First-principles data

Within r2SCAN+rVV10, MgEuCsTe3 (Cmcm) is found to have a mean Bader charge on cesium atoms of 0.79 e, a mean Bader charge on europium atoms of 1.54 e, a mean Bader charge on magnesium atoms of 1.59 e and a mean Bader charge on tellurium atoms of -1.31 e.
Within r2SCAN+rVV10, Nb2Se3 (P3m1) is found to have an average volume of niobium atoms by Bader partitioning of 14.3 Å³ and an average volume of selenium atoms by Bader partitioning of 24.3 Å³.